We ran r²SCAN+rVV10 on ScTeSe (space group Cmcm) and found that its average QTAIM atomic volume of Sc is 11.3 Å³, its average QTAIM atomic volume of Te is 35.9 Å³ and its average QTAIM atomic volume of Se is 32.2 Å³.
When CsFePO4 (space group P21) is calculated with r²SCAN+U, the average QTAIM atomic volume of Cs is 35.5 Å³, the average QTAIM atomic volume of Fe is 12.3 Å³, the average QTAIM atomic volume of P is 2.8 Å³ and the average QTAIM atomic volume of O is 16.7 Å³.
When TlCr2Se4 (space group P2/m) is calculated with r²SCAN+rVV10, the average QTAIM atomic volume of Tl is 31.1 Å³, the average QTAIM atomic volume of Cr is 10.4 Å³ and the average QTAIM atomic volume of Se is 29.0 Å³.
When Rb3NaAg2As2 (space group Pm) is calculated with r²SCAN+rVV10, the average QTAIM atomic volume of Rb is 28.7 Å³, the average QTAIM atomic volume of Na is 12.8 Å³, the average QTAIM atomic volume of Ag is 29.8 Å³ and the average QTAIM atomic volume of As is 42.0 Å³.
We ran DFT-r2SCAN on TiTa5Nb4 (space group P4/mmm) and found that its average QTAIM atomic volume of Ti is 11.9 Å³, its average QTAIM atomic volume of Ta is 19.7 Å³ and its average QTAIM atomic volume of Nb is 17.3 Å³.
We ran DFT-r2SCAN on Ca4PtAgAu2 (space group R-3m) and found that its average QTAIM atomic volume of Ca is 13.7 Å³, its average QTAIM atomic volume of Pt is 33.8 Å³, its average QTAIM atomic volume of Ag is 29.6 Å³ and its average QTAIM atomic volume of Au is 33.2 Å³.
When La3MnGa3 (space group C2/m) is calculated with DFT-r2SCAN, the average QTAIM atomic volume of La is 26.3 Å³, the average QTAIM atomic volume of Mn is 18.9 Å³ and the average QTAIM atomic volume of Ga is 27.7 Å³.
When Mn2Co5GeB2 (space group P4/mbm) is calculated with DFT-r2SCAN, the average QTAIM atomic volume of Mn is 10.1 Å³, the average QTAIM atomic volume of Co is 10.7 Å³, the average QTAIM atomic volume of Ge is 12.7 Å³ and the average QTAIM atomic volume of B is 7.5 Å³.